First-principles data

When the Mo-Ta-W compound MoTa$_{2}$W$_{3}$ (space group Amm2) is calculated with TM (remark: doubtful: it includes the strain energy of another functional's geometry), the heat of formation is -0.12 eV atom⁻¹.
When the Sc-Mn-Ni-Pt compound ScMnNiPt (space group F$\bar{4}$3m) is calculated with rMS-RPBEl, the heat of formation is -0.62 eV atom⁻¹.
We ran DFT (LDA) on Pb$_{3}$S$_{3}$Se$_{2}$Sn$_{2}$ (space group R3m) and found that its heat of formation is -0.56 eV atom⁻¹.
We ran revTPSS on Cd$_{2}$GeP$_{4}$Sn (space group I$\bar{4}$) (remark: doubtful: it includes the strain energy of another functional's geometry) and found that its heat of formation is -0.05 eV atom⁻¹.
We ran DFT (LDA) on the potassium sodium hydride KNa$_{2}$H$_{3}$ (space group Immm) and found that its heat of formation is -0.35 eV atom⁻¹.
When the Ru-Rh-Al compound Ru$_{2}$RhAl$_{3}$ (space group Cmmm) is calculated with DFT (LDA), the heat of formation is -0.81 eV atom⁻¹.
When IrCu5 (space group R32) is calculated with r²SCAN+SOC, the heat of formation is 0.07 eV atom⁻¹.
We ran DFT-PBEsol on rhombohedral AuBa2N (space group R-3m) and found that its heat of formation is -0.56 eV atom⁻¹.
We ran r²SCAN+D3(BJ) on BiSbO$_{4}$ (bismuth antimonate) (space group I4$_{1}$/a) and found that its heat of formation is -1.43 eV atom⁻¹.
When Pt$_{2}$S$_{3}$Se$_{3}$Ta (space group P3m1) is calculated with optB86b-vdW (remark: doubtful: it includes the strain energy of another functional's geometry), the heat of formation is -0.58 eV atom⁻¹.
When the tin selenide Sn$_{5}$Se$_{6}$ (space group C2/m) is calculated with DFT-PBEsol, the heat of formation is -0.41 eV atom⁻¹.
We ran DFT-r2SCAN on the sodium lithium gallium telluride NaLiGa$_{2}$Te$_{4}$ (space group I$\bar{4}$) and found that its heat of formation is -0.72 eV atom⁻¹.
When Hf3ZrCN3 (space group Pmm2) is calculated with DFT-PBEsol, the heat of formation is -1.70 eV atom⁻¹.
We ran rMS-RPBEl on the silver indium gallium selenide Ag$_{2}$InGaSe$_{4}$ (space group I$\bar{4}$2m) and found that its heat of formation is -0.34 eV atom⁻¹.
We ran PET-MAD-S 1.6 (machine-learned potential) on FrCsAt2 (space group P4/mmm) and found that its heat of formation is -1.67 eV atom⁻¹.
When Na$_{2}$S$_{3}$Si (space group Cmc2$_{1}$) is calculated with DFT-r2SCAN, the heat of formation is -1.18 eV atom⁻¹.
When MgTiRuIr (space group F-43m) is calculated with DFT-HSE06, the heat of formation is -0.73 eV atom⁻¹.
We ran r²SCAN+rVV10+SOC on Cd$_{4}$MgSeTe$_{4}$ (space group I$\bar{4}$m2) and found that its heat of formation is -0.64 eV atom⁻¹.
When the strontium zirconium palladium oxide Sr$_{2}$ZrPdO$_{6}$ (space group Fm$\bar{3}$m) is calculated with MACE-MPA-0+D3(BJ) (machine-learned potential), the heat of formation is -2.54 eV atom⁻¹.
We ran PET-MAD-S 1.6 (machine-learned potential) on Ta4W2Ru3 (space group P-3m1) and found that its heat of formation is -0.17 eV atom⁻¹.
When the Co-Ag compound CoAg$_{7}$ (space group Fmmm) is calculated with DFT-r2SCAN, the heat of formation is 0.13 eV atom⁻¹.
When the Mn-Ga-Al compound Mn$_{4}$GaAl (space group Cmmm) is calculated with r²SCAN+rVV10 (remark: doubtful: a missing or small moment may come from starting with too little spin, or none), the heat of formation is 0.04 eV atom⁻¹.
When the Cr-Ga compound Cr$_{2}$Ga (space group I4/mmm) is calculated with DFT-r2SCAN, the heat of formation is 0.13 eV atom⁻¹.
When the zirconium iron germanide Zr$_{8}$Fe$_{3}$Ge (space group P422) is calculated with DFT-PBEsol, the heat of formation is -0.28 eV atom⁻¹.